Calculated properties

At the r²SCAN level, FeNiBeSi (F-43m) shows a density of 6.47 g/cm³, a cohesive energy of 4.83 eV/atom and a states at Fermi level of 0.319 per eV per atom.
According to GGA-PBEsol, MgPdH (No. 198) has a resistivity at 300 K of a square wire 8 nm wide of 73.9 μΩ cm.
According to r²SCAN, Zr2TcIn (No. 123) has a density of 8.23 g/cm³, an energy above competing phases of -8 meV/atom, a cohesive energy of 5.47 eV/atom and a states at Fermi level of 0.26 per eV per atom.
At the GGA-PBEsol level, Li3Sr2Cl7 (No. 12) (remark: without LO-TO splitting) shows a highest zone-center phonon frequency of 383 cm⁻¹.